crystal	space group	functional	remark	energy of mixing from HfS2 and ZrS2 in the R-3m structure [meV/atom]
Hf3ZrS8	Pm	DFT-LDA	doubtful: it includes the strain energy of another functional's geometry	0.590